Calculated properties

compound, symmetry, case, theory, heat of formation [eV/atom]
MoIn2O3, Pm, -, r²SCAN, -1.28
FeYN2, Pnma, -, r²SCAN, -1.05
CrZn2S4, Fd-3m, -, r2SCAN+rVV10, -0.60
CuAg, Pm-3m, -, r²SCAN, 0.14
LiMnGa2O10H6, P31m, -, r²SCAN, -1.45
Rh3Mn2O8H, R-3m, -, r²SCAN, -1.33
ScIn3O3, P4/mmm, -, r²SCAN, -1.77
Cu2As, Fm-3m, non-spin-polarized, r2SCAN+rVV10, 0.02
ZnMn2UO6, R3, -, r2SCAN+U+rVV10, -2.46
MoSc2N3, P63/mmc, -, r²SCAN, -1.56
TcMo2Ba4O12, R-3m, -, r2SCAN+U, -2.62
Mn3MoNbP5, Pmn21, -, r2SCAN+rVV10, -0.71
GaMo3O6, C2/m, -, r²SCAN, -1.86
CrAuCuO5, C2/m, -, r2SCAN+U, -1.02
Sr2ZrSe4, P2/c, -, r²SCAN, -2.00
InSc3Se6, P2, -, r2SCAN+rVV10, -1.64
CoMnFeCrN4, P3m1, -, r²SCAN, -0.27
VNbTi2ZrN5, R3m, -, r²SCAN, -1.59
ReBa2O3N, Cmcm, -, r²SCAN, -2.17
Ti3Al2O5, Pmma, -, r2SCAN+U, -2.61
Pd3CoCa5LiN2, Pmm2, -, r²SCAN, -0.67
Li5BO4, Pbca, -, r²SCAN, -2.25
CoNi3, P63/mmc, -, GGA-PBEsol, 0.02
Sn7Co3, Im-3m, -, r²SCAN, 0.12